Within HSE06, AlO12P3W (space group R-3) is found to have a calculated band-gap energy of 3.77 eV. KFeGe3O8 (space group P-1) was studied in r2SCAN+U, where its volume per atom equals 16.0 A^3/atom.